{"formula": "InGaZnO4 (amorphous, low density, 4.75 g/cm³)", "case": "9 non-hydroxyl O atoms (those within 4 Å of the defect) at interstitial H (charge -1; as a hydroxyl; nearest metals Zn at 2.5 Å, In at 2.7 Å, In at 2.7 Å, Ga at 2.9 Å and Ga at 3.6 Å)", "xc": "r2SCAN meta-GGA", "remark": "not checked against measurements; a learned potential made the glass; it may ionize in a larger cell; metals trap two of the electrons, and in HSE06 such forms are almost never as stable as charge +1; without the cell's charged background, about 0.2 eV higher per unit of positive charge", "average defect-induced change in the initial-state O 1s binding energy of the same atoms [eV]": -0.23}